Calculated properties

formula	system	method	remark	result
the gas-phase reaction SiCl3(NEtMe) → SiCl3(NHMe) + C2H4	-	CCSD(T)//PBE0-D3(BJ)	not checked against measurements	activation enthalpy at 298 K (one step) 305.4 kJ/mol
gas-phase reaction ZnF2 + NH3 → ZnF(NH2) + HF	-	ωB97M(2)//PBE0-D3(BJ)	not checked against measurements; the saddle lies below the separated products; the reactants first form a complex; the barrier from the reactants' complex may be much higher	activation enthalpy at 298 K (one step, from separated reactants) -8.5 kJ/mol
MoF5 + HI → MoF4I + HF (gas-phase protonolysis)	-	PBE0-D3(BJ)//ωB97X-D3(BJ)	the same calculation in ωB97M-V missed its lab check on activation energies	activation enthalpy at 298 K (from separated reactants, doublet path) 5.7 kJ/mol
reaction BBr3(g) + SiH4(g) → BBr2SiH3(g) + HBr(g)	-	r²SCAN-D4//ωB97X-D3(BJ)	not checked against measurements	activation enthalpy at 298 K (from separated reactants, singlet path) 129.4 kJ/mol
gas-phase oxidative-addition pathway from Ru(CH2CHCHCH2)(CO)2 + SiH2Cl2 to Ru(CH2CHCHCH2)(SiH2Cl)Cl(CO)2	-	PW6B95-D3(BJ)//ωB97X-D3(BJ)	the same calculation in ωB97M-V missed its lab check on activation energies	activation enthalpy at 298 K (from separated reactants, singlet path) -15.1 kJ/mol
gas-phase reaction Hf(CH3O)(MeCp)2(CH3) → Hf(cyclo[C(CH2)CHCHCHCH])(MeCp)(CH3) + CH3OH	-	ωB97M-V//PBE0-D3(BJ)	this method missed its lab check on main-group barriers; the saddle lies below the separated products	activation enthalpy at 298 K (one step) 200.1 kJ/mol
vapor-phase conversion of MoO2Cl2 and SiCl3 into MoO2Cl and SiCl4 by an abstraction mechanism	-	r²SCAN-D4//ωB97X-D3(BJ)	the same calculation in ωB97M-V missed its lab check on activation energies	activation enthalpy at 298 K (from separated reactants, doublet path) -0.9 kJ/mol
the gas-phase reaction Co(MeCp)2 + NH3 → Co(MeCp)(NH2) + MeCpH	-	r²SCAN-D4//PBE0-D3(BJ)	not checked against measurements; the saddle lies below the separated products; a ground state's spin is unsure; the products need a change of spin; the barrier from the reactants' complex may be much higher	activation enthalpy at 298 K (one step, from separated reactants) 111.3 kJ/mol
gas-phase reaction CH2CHCHCCCH2 → CH2CHCCCCH + H2	-	rev-vdW-DF2//PBE0-D3(BJ)	the same calculation in ωB97M-V missed its lab check on main-group barriers	activation enthalpy at 298 K (one step) 311.6 kJ/mol
gas-phase reaction Al(CH2CHCH2)I2 → AlI + CH2CHCH2I	-	CCSD(T)//PBE0-D3(BJ)	the same calculation in ωB97M-V missed its lab check on main-group barriers; the saddle lies below the separated products; a bond opens before this saddle, over an unknown barrier	activation enthalpy at 298 K (one step) 240.4 kJ/mol
gas-phase reaction InMe2(nPr) → InHMe2 + propene	-	PBE0-D3(BJ)	not checked against measurements	activation enthalpy at 298 K (one step) 137.4 kJ/mol; activation entropy at 298 K and 1 bar (one step) -20 J/(mol K)
gas-phase ligand-exchange reaction ScBr3 + SiH2Cl2 → ScBr2Cl + SiH2BrCl	-	CCSD(T)//ωB97X-D3(BJ)	not checked against measurements; its basis overbinds saddles with such heavy atoms, so the barrier is probably too low	activation enthalpy at 298 K (from separated reactants, singlet path) 9.9 kJ/mol
the gas-phase reaction InH2(NiPr2) → InH3 + iPrN=CMe2	-	CCSD(T)//PBE0-D3(BJ)	not checked against measurements	activation enthalpy at 298 K (one step) 122.3 kJ/mol
the gas-phase reaction Sn(NEtMe)4 + H2S → Sn(NEtMe)3(SH) + HNEtMe	-	PBE0-D3(BJ)	not checked against measurements; the reactants first form a complex; the barrier from the reactants' complex may be much higher	activation enthalpy at 298 K (one step, from separated reactants) -19.7 kJ/mol; activation entropy at 298 K and 1 bar (one step, from separated reactants) -158 J/(mol K)
gas-phase reaction Mg(iPr)2 → MgH(iPr) + propene	-	r²SCAN-D4//PBE0-D3(BJ)	not checked against measurements	activation enthalpy at 298 K (one step) 109.2 kJ/mol
gas-phase ligand-exchange reaction MoI4 + Si2H6 → MoHI3 + SiH3SiH2I	-	ωB97M-V//ωB97X-D3(BJ) (ωB97X-V for some structures)	not checked against measurements	activation enthalpy at 298 K (from separated reactants, triplet path) 70.8 kJ/mol
gas-phase reaction Zn(NEtMe)2 + H2S → Zn(NEtMe)(SH) + HNEtMe	-	CCSD(T)//PBE0-D3(BJ)	not checked against measurements; the reactants first form a complex; the barrier from the reactants' complex may be much higher	activation enthalpy at 298 K (one step, from separated reactants) -14.0 kJ/mol
the gas-phase protolysis MoOF4 + HCl → MoOClF3 + HF	-	ωB97M-V//ωB97X-D3(BJ)	this method missed its lab check on activation energies; part of the path wasn't followed, so the barrier may be higher	activation enthalpy at 298 K (from separated reactants, singlet path) 46.2 kJ/mol
reaction ZnCl2(g) + Si2H6(g) → Zn(SiH3)Cl(g) + SiH3Cl(g)	-	CCSD(T)//ωB97X-D3(BJ)	not checked against measurements; its basis overbinds saddles with such heavy atoms, so the barrier is probably too low	activation enthalpy at 298 K (from separated reactants, singlet path) 123.4 kJ/mol
the gas-phase reaction Si2Cl6 + NH3 → SiCl3(NH2) + SiHCl3	-	r²SCAN-D4//PBE0-D3(BJ)	not checked against measurements; the barrier from the reactants' complex may be much higher	activation enthalpy at 298 K (one step, from separated reactants) 125.1 kJ/mol
gas-phase reaction SnH3(NEtMe) → SnH2 + HNEtMe	-	CCSD(T)//PBE0-D3(BJ)	not checked against measurements	activation enthalpy at 298 K (one step) 179.3 kJ/mol
gas-phase reaction cyclo[CHCHCHCHCHCHCHCH] → cyclo[CCHCHCCHCHCHCH] + H2	-	ωB97M(2)//PBE0-D3(BJ)	the same calculation in ωB97M-V missed its lab check on main-group barriers	activation enthalpy at 298 K (one step) 472.2 kJ/mol
the gas-phase reaction SnH3(iPr) → SnH4 + propene	-	CCSD(T)//PBE0-D3(BJ)	not checked against measurements	activation enthalpy at 298 K (one step) 348.5 kJ/mol
gas-phase reaction AlBr3 + H2O → AlBr2(OH) + HBr	-	ωB97M(2)//PBE0-D3(BJ)	not checked against measurements; the saddle lies below the separated products; the reactants first form a complex; the barrier from the reactants' complex may be much higher	activation enthalpy at 298 K (one step, from separated reactants) -8.7 kJ/mol
gas-phase reaction Sc(OEt)3 → Sc(OH)(OEt)2 + C2H4	-	ωB97M(2)//PBE0-D3(BJ)	not checked against measurements	activation enthalpy at 298 K (one step) 279.0 kJ/mol
gas-phase ligand-exchange reaction SiH3N(CH3)2 + SiCl4 → SiH2ClN(CH3)2 + SiHCl3	-	ωB97M-V//ωB97X-D3(BJ)	not checked against measurements	activation enthalpy at 298 K (from separated reactants, singlet path) 140.3 kJ/mol
gas-phase reaction Mg(Me-amd)2 + H2O → Mg(OH)(Me-amd) + HMe-amd	Me-amd: N,N'-dimethylacetamidinato	CCSD(T)//PBE0-D3(BJ)	not checked against measurements; the saddle lies below the separated products; the reactants first form a complex; the barrier from the reactants' complex may be much higher	activation enthalpy at 298 K (one step, from separated reactants) -42.7 kJ/mol
gas-phase reaction Hf(OMe)3(OtBu) → Hf(OH)(OMe)3 + Me2C=CH2	-	CCSD(T)//PBE0-D3(BJ)	not checked against measurements	activation enthalpy at 298 K (one step) 264.5 kJ/mol
gas-phase reaction B(NEt2)3 → BH(NEt2)2 + EtN=CHMe	-	CCSD(T)//PBE0-D3(BJ)	not checked against measurements	activation enthalpy at 298 K (one step) 283.6 kJ/mol
gas-phase reaction Sc(NEtMe)3 + H2O → Sc(NEtMe)2(OH) + HNEtMe	-	r²SCAN-D4//ωB97M-V	not checked against measurements; the saddle lies below the separated products; the reactants first form a complex; the barrier from the reactants' complex may be much higher	activation enthalpy at 298 K (one step, from separated reactants) -94.2 kJ/mol
gas-phase reaction Mg(EtCp)2 + H2O → Mg(EtCp)(OH) + EtCpH	-	r²SCAN-D4//PBE0-D3(BJ)	not checked against measurements; the saddle lies below the separated products; the barrier from the reactants' complex may be much higher	activation enthalpy at 298 K (one step, from separated reactants) -1.7 kJ/mol
gas-phase reaction Mo(OEt)6 + H2O → Mo(OH)(OEt)5 + EtOH	-	ωB97M-V//PBE0-D3(BJ)	not checked against measurements; the barrier from the reactants' complex may be much higher	activation enthalpy at 298 K (one step, from separated reactants) 59.1 kJ/mol; Gibbs energy of activation at 298 K and 1 bar (one step, from separated reactants) 111 kJ/mol; Gibbs energy of activation at 500 K and 1 bar (one step, from separated reactants) 146 kJ/mol; Gibbs energy of activation at 700 K and 1 bar (one step, from separated reactants) 180 kJ/mol